## ZnTe (F-43m), substitutional Fe on the Zn site at the (111) intrinsic stacking fault, q = +1
r2SCAN results
Bader charge of Fe at the site nearest the fault plane: 0.85 e
distance between iron and its closest atom, for Fe on the site nearest the fault plane: 2.617 Å
Q_Bader(Fe), far from the fault: 0.84 e
distance between Fe and its closest neighboring atom, far from the fault: 2.618 Å

## individual Fe atom on a free-standing 1H-WS2 membrane with a single-atom W vacancy, at the site where it adsorbs
r2SCAN+rVV10 results
Q_B(Fe): 1.04 e
atomic moment of iron by Hirshfeld analysis: 3.07 μ_B
total magnetic moment: 2 μ_B
shortest Fe-S distance: 2.43 Å
shortest Fe-W distance: 3.19 Å

## InAs (F-43m), Fe replacing In at the coherent twin interface with (111) twin plane, rotation twin, q = 0
r2SCAN results
Bader charge of Fe at the site nearest the fault plane: 0.87 e
distance between iron and its closest atom, for Fe on the site nearest the fault plane: 2.465 Å
Q_Bader(Fe), far from the fault: 0.87 e
distance between Fe and its closest neighboring atom, far from the fault: 2.462 Å
relaxation volume at a bulk-like site far from the fault plane: -14.3 Å³

## one Fe atom on free-standing pristine monolayer GaSe, where it lands
r2SCAN+rVV10 results
Q_B(Fe): 0.40 e
atomic moment of iron by Hirshfeld analysis: 3.51 μ_B
total magnetic moment: 4 μ_B
shortest Fe-Se distance: 2.61 Å